Calculated properties

## Zr12Si8SeS3 (P-1), (001) surface, slab: large
BEEF-vdW, on RPBE's structures results
E_ads(O) from BEEF-vdW: -0.39 eV